Simulation summary

* double perovskite IrMgLa2O6: PBEsol density 8.02 g cm⁻³, E_hull (compound itself excluded from the hull) -6 meV atom⁻¹, total density of states (TDOS) at E_F 0.62 per eV per atom